r2SCAN+U predicts that Ca2FeTa2O8 (space group C2/c) has an average QTAIM atomic volume of Ca of 11.5 Å3, an average QTAIM atomic volume of Fe of 10.6 Å3, an average QTAIM atomic volume of Ta of 9.5 Å3 and an average QTAIM atomic volume of O of 13.7 Å3.

r2SCAN+rVV10 predicts that RbCrP2Se5S2 (space group C2) has a ⟨q_Bader⟩(Rb) of 0.85 e, a ⟨q_Bader⟩(Cr) of 1.31 e, a ⟨q_Bader⟩(P) of 0.83 e, a ⟨q_Bader⟩(Se) of -0.43 e and a ⟨q_Bader⟩(S) of -0.84 e.

r2SCAN+rVV10 gives Rb3GaS3 (space group C2/m) a ΔEf of -1.32 eV/atom.

r²SCAN predicts that the Mössbauer signal from 99Ru nuclei in Ce5Ru3Al2 (space group R3) has a mean IS (vs. metallic Ru) of 0.08 mm/s.

r²SCAN predicts that YScAsSe (space group R3m) has a reflectance at a wavelength of 450 nm of 33 %, a reflectance at a wavelength of 550 nm of 27 %, a reflectance at a wavelength of 633 nm of 26 % and a reflectance at a wavelength of 650 nm of 26 %.

r²SCAN gives Na2Zn(PO4)(OH) (space group P2_1/c) a single-crystal elastic constant C44 of 23.9 GPa, a single-crystal elastic constant C55 of 22.7 GPa, a single-crystal elastic constant C66 of 34.0 GPa, a single-crystal elastic constant C15 of 4.5 GPa, a single-crystal elastic constant C25 of -0.1 GPa and a single-crystal elastic constant C35 of -4.7 GPa.

r²SCAN gives CaCuSF (space group P4/nmm) a linear pressure coefficient of Eg of 63.8 meV/GPa, a theoretical volume deformation potential of the band gap aV of -5.25 eV, a theoretical hydrostatic deformation potential of the lowest direct gap (dE/d ln V) of -5.25 eV and a bulk modulus of elasticity of 82.3 GPa.

HSE predicts that BaAgSn2S4 (space group Cmcm) has a theoretical bandgap of 0.00 eV.

r²SCAN predicts that LiPaAsO (space group P4/nmm) has a size of the As NMR quadrupolar coupling CQ of 9.03 MHz, a highest-frequency As NQR line of 4.52 MHz, a principal EFG component Vzz at the O site of 0.42 ×10²¹ V/m², an O-site field-gradient asymmetry parameter of 0.00, a size of the O NMR quadrupolar coupling CQ of 0.263 MHz and a highest-frequency O NQR line of 0.079 MHz.

r²SCAN predicts that Sr2NiAu (space group Amm2) has a ΔEf of -0.36 eV/atom.

r²SCAN predicts that Ti3Te (space group I-4) has a magnetization of 0.029 T and a Fermi-level spin polarization of -12 %.

r²SCAN gives CsAgCdF6 (space group Imma) a V/N of 17.6 Å^3/atom.

r²SCAN predicts that NaLi2AcAs2 (space group P-3m1) has a size of the Li NMR quadrupolar coupling CQ of 0.028 MHz, a highest-frequency Li NQR line of 0.014 MHz, a principal EFG component Vzz at the Ac site of -1.28 ×10²¹ V/m², an Ac-site field-gradient asymmetry parameter of 0.00, a principal EFG component Vzz at the As site of 1.01 ×10²¹ V/m² and an As-site field-gradient asymmetry parameter of 0.00.

r2SCAN shifted to the HSE06 gap gives Tl3TiOF5 (space group P1) a photon energy at which the direct absorption coefficient reaches 1 μm⁻¹ of 4.94 eV, a photon energy at which the direct absorption coefficient reaches 10 μm⁻¹ of 5.32 eV and an α at 589 nm (direct transitions only) of 0.00 per μm.

r2SCAN+rVV10 gives C13H19N5O3 (space group P-1) an average QTAIM atomic volume of C of 8.1 Å3, an average QTAIM atomic volume of H of 6.1 Å3, an average QTAIM atomic volume of O of 17.9 Å3 and an average QTAIM atomic volume of N of 13.4 Å3.

r²SCAN predicts that Y2Se3 (space group Fddd) has a bandgap (r2SCAN, SOC not included) of 1.67 eV.

HSE predicts that Cu2CoSiO5 (space group C2/m) has a size of the largest magnetic moment inside any cobalt atomic sphere of 2.62 μB, a size of the largest magnetic moment inside any copper atomic sphere of 0.74 μB and a size of the largest magnetic moment inside any oxygen atomic sphere of 0.13 μB.

HSE predicts that FrPrTe2 (space group R-3m) (remark: 4f levels left out) has a theoretical bandgap of 1.89 eV.

r²SCAN gives Nb2NiB3 (space group Fmmm) a V/N of 10.3 Å^3/atom.

HSE gives Li2MgNiF6 (space group R3) a theoretical minimum direct energy gap of 6.59 eV.

r2SCAN+rVV10 predicts that Rb6HgBr8 (space group R-3) has a ΔEf of -1.68 eV/atom.

r²SCAN gives ScZrCo2Al (space group Imm2) a volume scaling exponent of the magnetic moment of 3.47 and a bulk modulus of elasticity of 128 GPa.

r²SCAN predicts that La2ScAu4Al3 (space group P-4m2) has a volume-specific absorption cross-section σ_abs/V of a small sphere in H₂O (400–700 nm) of 22 μm²/μm³ and a volume-specific absorption cross-section σ_abs/V of a small sphere in H₂O (700–1350 nm) of 6.2 μm²/μm³.

r2SCAN shifted to the HSE06 gap predicts that SrCa2RhO6 (space group P2_1/c) has a theoretical onset–gap separation (E_onset − E_gap) of 0.12 eV, a photon energy at which the direct absorption coefficient reaches 10 μm⁻¹ of 1.84 eV, an α at 589 nm (direct transitions only) of 41 per μm and an ideal solar cell efficiency for a 0.5 μm thick absorber with direct absorption only of 27.6 %.

r²SCAN gives Sr3Zn4Sn4 (space group Immm) a ⟨q_Bader⟩(Sr) of 1.40 e, a ⟨q_Bader⟩(Zn) of -0.32 e and a ⟨q_Bader⟩(Sn) of -0.73 e.

HSE gives KCuTe (space group P6_3/mmc) a theoretical bandgap of 1.75 eV.

r²SCAN predicts that Ni2RhPtSi2 (space group P4mm) has a ⟨ε2^inter⟩ (800–2500 nm) of 16.

r²SCAN gives Cu3Si (space group Cmmm) a V/N of 11.7 Å^3/atom.

r²SCAN gives Sc12IrIn3 (space group P4/mmm) an average QTAIM atomic volume of Sc of 16.1 Å3, an average QTAIM atomic volume of Ir of 37.7 Å3 and an average QTAIM atomic volume of In of 40.5 Å3.

r²SCAN gives the Mössbauer signal from 193Ir nuclei in IrPdSn4 (space group P4/mmm) a chemical isomer shift of Ir relative to iridium metal of -0.33 mm/s.

r²SCAN gives MgRh2Ir (space group Imm2) a rhodium 4d occupation number per atom of 8.3, a centroid of the occupied Rh 4d PDOS (EF = 0) of -2.85 eV, an iridium 5d occupation number per atom of 8.1 and a centroid of the occupied Ir 5d PDOS (EF = 0) of -3.17 eV.

r²SCAN predicts that Co5Ni4 (space group I4/mmm) has a volume scaling exponent of the magnetic moment of 0.43 and a bulk modulus of elasticity of 224 GPa.